Computed values

Mg2InN (R-3m, rhombohedral); HISS (remark: doubtful); density of states within about 0.4 eV of the Fermi level: 0.172 states/eV per atom
Hf4MnFe3 (P4/mmm, tetragonal); r2SCAN meta-GGA; density of states within about 0.4 eV of the Fermi level: 0.441 states/eV per atom; spin polarisation near the Fermi level: -40.24 %; largest spin moment on one atom: 0.715 μB